LAK on r2SCAN geometries gives an O atom (bonded to 2 In and 2 Ga at 1.89 to 2.25 Å) in amorphous InGaZnO4 quenched at 270 K/ps (melt-quench model no. 2, without defects) (remark: such values missed their lab check; a learned potential made the glass) a ¹⁷O quadrupole coupling C_Q (eQV_zz/h) of 2.70 MHz.

HSE06 on r2SCAN geometries predicts that an O atom (bonded to 4 Zn; 3.14 Å from the defect) at interstitial H (charge -1; as a hydroxyl; nearest metals Zn at 2.3 Å, Zn at 2.4 Å, Zn at 2.5 Å, Zn at 2.7 Å and Zn at 2.9 Å) in amorphous In-Zn oxide (In:Zn = 1:3) (remark: such values missed their lab check; a learned potential made the glass; it may ionize in a larger cell; metals trap two of the electrons, and in HSE06 such forms are almost never as stable as charge +1; includes a lasting rearrangement of the glass) has a ¹⁷O quadrupole coupling C_Q (eQV_zz/h) of -3.30 MHz.

LAK on r2SCAN geometries gives an O atom (bonded to 4 In at 2.09 to 2.23 Å) in amorphous multicomponent oxide with In, Ga and Zn cations in a mole ratio of 2:1:1 (melt-quench model no. 5, without defects) (remark: such values missed their lab check; a learned potential made the glass) a ¹⁷O quadrupole coupling C_Q (eQV_zz/h) of 2.07 MHz.

LAK on r2SCAN geometries predicts that an O atom (bonded to 4 In; 3.46 Å from the defect) at interstitial H (charge -1; as a hydroxyl; nearest metals Ga at 2.5 Å, Ga at 2.5 Å, In at 2.5 Å, In at 2.6 Å and In at 2.7 Å) in amorphous In-Ga oxide (In:Ga = 3:1) (remark: such values missed their lab check; a learned potential made the glass; metals trap two of the electrons, and in HSE06 such forms are almost never as stable as charge +1) has a ¹⁷O quadrupole coupling C_Q (eQV_zz/h) of 4.58 MHz.

LAK on r2SCAN geometries gives an O atom (bonded to 3 In and 1 Zn; 3.15 Å from the defect) at interstitial H (charge -1; as H on metal; nearest metals In at 1.8 Å, In at 2.0 Å, Ga at 2.1 Å, In at 2.6 Å and In at 3.5 Å) in amorphous multicomponent oxide with In, Ga and Zn cations in a mole ratio of 4:2:3 (remark: such values missed their lab check; a learned potential made the glass; usually not the lowest form at this charge) a ¹⁷O quadrupole coupling C_Q (eQV_zz/h) of 2.07 MHz.

HSE06 on r2SCAN geometries predicts that an O atom (bonded to 1 In, 1 Ga and 1 Zn; 3.03 Å from the defect) at an O vacancy holding one H (charge -1; as H on metal; the missing O was bonded to 1 In and 2 Zn; nearest metals Zn at 1.9 Å, Zn at 2.3 Å, Zn at 2.9 Å, In at 2.9 Å and Zn at 3.3 Å) in amorphous multicomponent oxide with In, Ga and Zn cations in a mole ratio of 1:1:2 (remark: such values missed their lab check; a learned potential made the glass; it may ionize in a larger cell; metals trap two of the electrons, and in HSE06 such forms are almost never as stable as charge +1; includes a lasting rearrangement of the glass) has a ¹⁷O quadrupole coupling C_Q (eQV_zz/h) of 4.35 MHz.

r2SCAN predicts that an O atom (bonded to 5 Zn; 3.92 Å from the defect) at an O vacancy holding one H (charge +1; as H on metal; the missing O was bonded to 4 Zn; nearest metals Zn at 1.7 Å, Zn at 2.1 Å, Zn at 2.8 Å, Zn at 3.2 Å and Zn at 3.6 Å) in gallium zinc oxide (amorphous, 1 Ga per 5 Zn) (remark: such values missed their lab check; a learned potential made the glass; includes a lasting rearrangement of the glass; the sign means little, as η is near 1) has a ¹⁷O quadrupole coupling C_Q (eQV_zz/h) of 1.57 MHz and an asymmetry parameter of the nuclear quadrupole interaction of 0.90.

HSE06 on r2SCAN geometries predicts that an O atom (bonded to 2 In and 1 Ga; 2.91 Å from the defect) at an O vacancy (charge 0; the missing O was bonded to 4 In; nearest metals In at 1.6 Å, In at 2.0 Å, In at 2.2 Å, In at 2.6 Å and Ga at 3.7 Å) in amorphous multicomponent oxide with In, Ga and Zn cations in a mole ratio of 4:1:1 (remark: such values missed their lab check; a learned potential made the glass; it may ionize in a larger cell) has a ¹⁷O quadrupole coupling C_Q (eQV_zz/h) of 5.37 MHz.

LAK on r2SCAN geometries gives an O atom (bonded to 4 Zn; 3.89 Å from the defect) at interstitial H (charge -1; as a hydroxyl; nearest metals Ga at 2.4 Å, Ga at 2.5 Å, Zn at 2.5 Å, Ga at 2.7 Å and Ga at 2.9 Å) in amorphous Ga-Zn oxide (Ga:Zn = 1:1) (remark: such values missed their lab check; a learned potential made the glass; metals trap two of the electrons, and in HSE06 such forms are almost never as stable as charge +1; includes a lasting rearrangement of the glass; the sign means little, as η is near 1) a ¹⁷O quadrupole coupling C_Q (eQV_zz/h) of 1.49 MHz.

LAK on r2SCAN geometries gives an O atom (bonded to 1 In, 1 Ga and 1 Zn; 3.99 Å from the defect) at an O vacancy holding two H (charge +2; as one H on metal and a hydroxyl; the missing O was bonded to 1 Ga and 3 Zn; nearest metals Zn at 1.8 Å, Zn at 1.9 Å, Zn at 2.1 Å, Ga at 2.4 Å and In at 3.4 Å) in amorphous multicomponent oxide with In, Ga and Zn cations in a mole ratio of 1:2:1 (remark: such values missed their lab check; a learned potential made the glass) a ¹⁷O quadrupole coupling C_Q (eQV_zz/h) of 3.71 MHz.

LAK on r2SCAN geometries gives an O atom (bonded to 1 In, 1 Ga and 1 Zn at 1.83 to 2.12 Å) in amorphous multicomponent oxide with In, Ga and Zn cations in a mole ratio of 2:3:1 (melt-quench model no. 2, without defects) (remark: such values missed their lab check; a learned potential made the glass) a ¹⁷O quadrupole coupling C_Q (eQV_zz/h) of 4.49 MHz.

r2SCAN gives an O atom (bonded to 1 In and 2 Ga at 1.86 to 2.10 Å) in amorphous In-Ga oxide (In:Ga = 1:1) (defect-free, quenched sample 3) (remark: such values missed their lab check; a learned potential made the glass) a ¹⁷O quadrupole coupling C_Q (eQV_zz/h) of 4.62 MHz and an asymmetry parameter of the nuclear quadrupole interaction of 0.38.

HSE06 on r2SCAN geometries gives an O atom (bonded to 3 Ga; 3.91 Å from the defect) at an O vacancy holding one H (charge +1; as H on metal; the missing O was bonded to 4 Ga; nearest metals Ga at 1.8 Å, Ga at 2.1 Å, Ga at 2.2 Å, Ga at 2.3 Å and Ga at 3.4 Å) in amorphous Ga2O3 (remark: such values missed their lab check; a learned potential made the glass) a ¹⁷O quadrupole coupling C_Q (eQV_zz/h) of 6.10 MHz.

LAK on r2SCAN geometries predicts that an O atom (bonded to 2 In and 2 Zn at 1.96 to 2.13 Å) in amorphous multicomponent oxide with In, Ga and Zn cations in a mole ratio of 1:1:4 (melt-quench model no. 1, without defects) (remark: such values missed their lab check; a learned potential made the glass; the sign means little, as η is near 1) has a ¹⁷O quadrupole coupling C_Q (eQV_zz/h) of 2.66 MHz.

LAK on r2SCAN geometries predicts that an O atom (bonded to 1 In and 3 Zn; 3.41 Å from the defect) at interstitial H (charge +1; as a hydroxyl; nearest metals Zn at 2.4 Å, Zn at 2.6 Å, Zn at 2.6 Å, In at 2.7 Å and Zn at 2.8 Å) in indium zinc oxide (amorphous, 1 In per 2 Zn) (remark: such values missed their lab check; a learned potential made the glass) has a ¹⁷O quadrupole coupling C_Q (eQV_zz/h) of -1.31 MHz.

LAK on r2SCAN geometries gives an O atom (bonded to 3 In and 1 Ga; 2.97 Å from the defect) at an O vacancy holding one H (charge +1; as H on metal; the missing O was bonded to 2 In and 1 Ga; nearest metals Ga at 1.6 Å, In at 2.2 Å, In at 2.6 Å, In at 3.2 Å and In at 3.6 Å) in amorphous multicomponent oxide with In, Ga and Zn cations in a mole ratio of 3:1:1 (remark: such values missed their lab check; a learned potential made the glass) a ¹⁷O quadrupole coupling C_Q (eQV_zz/h) of -1.78 MHz.